Calculated properties

yttrium aluminum antimonide Y5Al2Sb [No. 140]; r²SCAN; N(EF): 0.90 per eV per atom